With r2SCAN+rVV10, we obtain for the reaction (O)2Hf(C5H5)(NMe2)* + H2O → (O)2Hf(C5H5)(OH)* + HNMe2 (co-reactant's ligand exchange; following O-H* + HfCp(NMe2)3 → O-Hf(C5H5)(NMe2)2* + HNMe2 and then O-H* + O-Hf(C5H5)(NMe2)2* → (O)2Hf(C5H5)(NMe2)* + HNMe2; the grafted Hf is bonded to three O of the surface) on hydroxylated HfO2 (monoclinic) (-111), 2.3 terminal + 2.3 bridging OH/nm^2 (1.31 nm² slab cell) a TS distance between the Hf and O atoms that become bonded of 2.16 Å, a TS distance between the H and O atoms that become bonded of 0.97 Å, a TS distance between the H and N atoms that become bonded of 3.10 Å, a transition-state interatomic distance of the O–H bond broken in the reaction, smaller of two values of 0.97 Å, a TS bond length of the longer of the two O–H bonds that are cleaved of 2.56 Å and a transition-state interatomic distance of the Hf–N bond broken in the reaction, smaller of two values of 2.22 Å.

Calculations on the etch step (*O)3HfF + H2O(g) → (*O)2HfF(OH)···*OH (H2O adding across the Hf-O back bond; Hf in place of the reacting Si atom) on α-cristobalite SiO2(101) with 4.9 single silanols per nm² (1.63 nm² cell) with r2SCAN+rVV10 yield a Hf-O distance at the transition state (a bond that the reaction forms) of 2.10 Å, a O-H distance at the transition state (a bond that the reaction forms) of 1.15 Å, an oxygen–hydrogen separation in the transition state for the bond that breaks of 1.28 Å and a lower bound for the imaginary wavenumber at the transition state of 710 cm^-1.